First-principles data

Within r²SCAN, As1 F6 Sb1 (space group Fdd2) is found to have a density of 3.85 g/cm3, a decomposition energy (negative if stable) of 6 meV per atom and an atomisation energy per atom of 3.71 eV atom⁻¹. Within r²SCAN, B1 Be1 P1 V2 (space group P-6m2) is found to have a density of 4.85 g/cm3, a decomposition energy (negative if stable) of 76 meV per atom, an atomisation energy per atom of 5.21 eV atom⁻¹ and a N(E_F) of 0.34 per eV per atom. I6 La1 Na1 Sr1 (space group P-31c) was studied in r²SCAN, where its density equals 4.15 g/cm3, its decomposition energy (negative if stable) equals 31 meV per atom and its atomisation energy per atom equals 3.33 eV atom⁻¹. LuFe2B6 (space group Immm) was studied in r²SCAN, where its density equals 7.46 g/cm3, its decomposition energy (negative if stable) equals 40 meV per atom, its atomisation energy per atom equals 6.08 eV atom⁻¹ and its N(E_F) equals 0.23 per eV per atom. Within r²SCAN, SrHfO3 (strontium hafnium oxide) (space group Pnma) is found to have a density of 7.64 g/cm3, a decomposition energy (negative if stable) of -49 meV per atom and an atomisation energy per atom of 6.99 eV atom⁻¹. In experiments on it, the density is 7.6 g/cm³ (orthorhombic perovskite). Within r2SCAN+rVV10, PdICl (space group P21/c) is found to have a density of 5.46 g/cm3, a decomposition energy (negative if stable) of 3 meV per atom and an atomisation energy per atom of 2.89 eV atom⁻¹. Within r²SCAN, Al2 Ni1 Y1 (space group Cmcm) is found to have a density of 4.72 g/cm3, a decomposition energy (negative if stable) of -39 meV per atom, an atomisation energy per atom of 4.67 eV atom⁻¹ and a N(E_F) of 0.38 per eV per atom. Mo1 O10 P2 Ti1 (space group P4/n) was studied in r2SCAN+rVV10, where its density equals 3.90 g/cm3 and its atomisation energy per atom equals 5.82 eV atom⁻¹. RbSb2F11 (space group P-1) was studied in r²SCAN, where its density equals 4.15 g/cm3, its decomposition energy (negative if stable) equals -4 meV per atom and its atomisation energy per atom equals 3.73 eV atom⁻¹. Ag1 In4 Na1 Sn1 (space group P4/mmm) was studied in PBEsol, where its density equals 6.86 g/cm3 and its N(E_F) equals 0.42 per eV per atom. Within r2SCAN+rVV10, La3SiCl3 (space group Pm-3m) is found to have a density of 4.39 g/cm3, a decomposition energy (negative if stable) of 24 meV per atom, an atomisation energy per atom of 5.03 eV atom⁻¹ and a N(E_F) of 0.41 per eV per atom. Rb2 S3 Zr1 (space group Cmcm) was studied in r2SCAN+rVV10, where its density equals 3.26 g/cm3, its decomposition energy (negative if stable) equals -73 meV per atom and its atomisation energy per atom equals 4.55 eV atom⁻¹. Within r2SCAN+rVV10, CsSnCl3 (caesium tin chloride) (space group R3c) is found to have a density of 3.54 g/cm3, a decomposition energy (negative if stable) of 12 meV per atom and an atomisation energy per atom of 3.35 eV atom⁻¹. Experimentally, CsSnCl3 (monoclinic, P21/c) has a density of 3.45 g/cm³ (single crystal, directly measured density). Within r2SCAN+rVV10, SiSe (silicon monoselenide) (space group C2/m) is found to have a density of 3.39 g/cm3, an atomisation energy per atom of 4.04 eV atom⁻¹ and a N(E_F) of 0.032 per eV per atom. Within r²SCAN, B1 Nb2 Sc3 Sn3 (space group P63/mcm) is found to have a density of 6.56 g/cm3, an atomisation energy per atom of 5.07 eV atom⁻¹ and a N(E_F) of 0.643 per eV per atom. Within r²SCAN, In1 La1 Mg1 (space group P-62m) is found to have a density of 5.36 g/cm3, an atomisation energy per atom of 3.22 eV atom⁻¹ and a N(E_F) of 0.136 per eV per atom. Within r²SCAN, Li2Sr3SnSb4 (space group I-42d) is found to have a density of 5.05 g/cm3, a decomposition energy (negative if stable) of 152 meV per atom, an atomisation energy per atom of 2.98 eV atom⁻¹ and a N(E_F) of 0.08 per eV per atom. Within r²SCAN, LiRhSe2 (space group R-3m) is found to have a density of 6.04 g/cm3, a decomposition energy (negative if stable) of 57 meV per atom and an atomisation energy per atom of 3.83 eV atom⁻¹. Within r²SCAN, high-temperature tetragonal niobium oxide phosphate is found to have a density of 3.98 g/cm3 and an atomisation energy per atom of 6.12 eV atom⁻¹. Cd5 Li4 O27 V8 (space group P3) was studied in r²SCAN, where its density equals 4.97 g/cm3, its decomposition energy (negative if stable) equals 147 meV per atom and its atomisation energy per atom equals 5.02 eV atom⁻¹. β-ZrNiH (space group Cmcm) was studied in r²SCAN, where its density equals 7.29 g/cm3, its decomposition energy (negative if stable) equals 82 meV per atom, its atomisation energy per atom equals 4.67 eV atom⁻¹ and its N(E_F) equals 0.47 per eV per atom. Bi1 O6 Ti2 Tl1 (space group R3m) was studied in r²SCAN, where its density equals 7.73 g/cm3, its decomposition energy (negative if stable) equals 92 meV per atom and its atomisation energy per atom equals 5.45 eV atom⁻¹. hexagonal lanthanum sesquioxide was studied in r²SCAN, where its density equals 6.58 g/cm3, its decomposition energy (negative if stable) equals -448 meV per atom and its atomisation energy per atom equals 6.96 eV atom⁻¹. When it is measured, the density is 6.58 g/cm³ and the cohesive energy is 7.0141 eV per atom (0 K). Within r²SCAN, Nb1 O6 Re1 (space group R3) is found to have a density of 5.70 g/cm3, a decomposition energy (negative if stable) of 12 meV per atom and an atomisation energy per atom of 6.05 eV atom⁻¹.